Computed values

amorphous SiO2 with 4.1 F per nm², etch step (*O)2SiF2 + CF4(g) → (*O)SiF3 + *OCF3 (CF4 breaking the Si-O back bond), at the Si that starts bonded to F at 1.56, F at 1.58, O at 1.60 and O at 1.61 Å, whose 1.61 Å bond breaks, 1.45 nm² cell; HSE06-D3(BJ)//r2SCAN+rVV10 with a ωB97M-V cluster correction (remark: r2SCAN+rVV10 missed its lab check on barriers; one patch of a glass that a learned potential made; one site of one small amorphous model; the surface is metastable, as it has a lower form); activation barrier (from the adsorbed state) 3.36 eV; transition-state energy (relative to the separated reactants) 3.14 eV; reverse barrier 2.99 eV; overall barrier (largest rise from any state to a later one) 3.36 eV
Br substitutional at the Se site of freestanding single-layer 1T-PtSe<sub>2</sub>; HSE06 (remark: such sites, shapes and spins missed their lab check); distance from the Br atom to its nearest neighbour, Pt (charge -1) 2.53 Å; Bader charge of the Br atom (charge -1) -0.37 e